a collision-limit estimate on ωB97M(2)//PBE0-D3(BJ) run on gas-phase reaction AlBr3(PH3) → AlBr3 + PH3 (remark: not checked against measurements) finished: log10 of an upper bound on the high-pressure rate constant in s⁻¹ at 200 °C = 9.2, log10 of an upper bound on the high-pressure rate constant in s⁻¹ at 300 °C = 10.6, log10 of an upper bound on the high-pressure rate constant in s⁻¹ at 400 °C = 11.6
a collision-limit estimate on ωB97M-V//PBE0-D3(BJ) run on gas-phase reaction Ti(MeCp)(NEt2)3 → Ti(MeCp)(NEt2)2 + NEt2 (remark: not checked against measurements) finished: log10 of an upper bound on the high-pressure rate constant in s⁻¹ at 200 °C = -5.3, log10 of an upper bound on the high-pressure rate constant in s⁻¹ at 300 °C = -0.7, log10 of an upper bound on the high-pressure rate constant in s⁻¹ at 400 °C = 2.5